DFT (r2SCAN) gives hexagonal ScMgPd (space group P-62m) an absorption of a small sphere in water (400 to 700 nm) of 26 μm²/μm³ and an absorption of a small sphere in water (700 to 1350 nm) of 5.2 μm²/μm³.

r2SCAN shifted to the HSE06 gap predicts that monoclinic BaHI3O9 (space group P21/c) has a refractive index at 589 nm (along b) of 1.99, a refractive index at 589 nm (at 12° from c) of 2.02 and a refractive index at 589 nm (at 15° from a) of 2.05.

r2SCAN+rVV10 predicts that orthorhombic Cs2LiPbBr5 (space group Cmc21) has an energy above hull of 21 meV/atom, a cohesive energy of 3.17 eV/atom, a density of 4.44 g/cm³ and a formation energy with spin-orbit coupling of -1.618 eV/atom.

r2SCAN+SOC predicts that SrVH2O (space group I4/mcm) has an orbital moments (spins along c, V) of -0.020 μB and an orbital moments (spins along a, V) of -0.023 μB.

r2SCAN shifted to the HSE06 gap gives KBaAu3H6 (space group R3) an onset of direct absorption at 1 per μm of 3.19 eV, a computed onset above band gap of 0.02 eV, an onset of direct absorption at 10 per μm of 3.43 eV, a direct absorption at 589 nm of 0.00 per μm and an efficiency of an ideal solar cell 0.5 μm thick by direct absorption of 2.8 %.

DFT (r2SCAN) gives monoclinic MgGa6Al5 (space group C2/m) a unscreened plasma energy of free electrons of 10.07 eV, a least unscreened plasma energy over polarisations of 9.72 eV, a lowest plasmon of 14.44 eV, a plasmonic quality −ε1/ε2 at 633 nm of 2.9, a sunlight absorbed by an opaque piece of 8 % and a daylight through a 10 nm film of 8 %.

r2SCAN+rVV10 shifted to the HSE06 gap predicts that trigonal GaAlTeS (space group P3m1) has a refractive index at 589 nm (across c) of 3.00 and a refractive index at 589 nm (along c) of 2.91.

DFT (r2SCAN) gives LaNi2GeN (space group Cmcm) (remark: metallic, and in good metals electrons carry most of the heat) a bulk over shear modulus of 2.01, a longitudinal sound speed of 5.62 km/s, a transverse sound speed of 3.07 km/s, a mean sound speed of 3.43 km/s, a Debye temperature of 417 K and a minimum lattice thermal conductivity of 1.1 W/(m K).

r2SCAN+rVV10 predicts that tetragonal ordered Ca4As2.5P0.5 (space group I-4) has a volume of 24.8 Å³/atom.

DFT (r2SCAN) gives monoclinic Cr3Ir7 (space group C2/m) a formation energy of -0.24 eV/atom.

r2SCAN+U shifted to the HSE06 gap predicts that BiMn2PaO8 (space group I-4m2) has a refractive index at long wavelengths of 2.48, an electronic permittivity of 6.14, a refractive index at 589 nm of 2.82, a birefringence at long wavelengths of 0.150, a birefringence at 589 nm of 0.098 and an onset of direct absorption at 1 per μm of 2.15 eV.

DFT (r2SCAN) gives rhombohedral SrLa2Pt9 (space group R-3m) a bulk modulus of 163 GPa.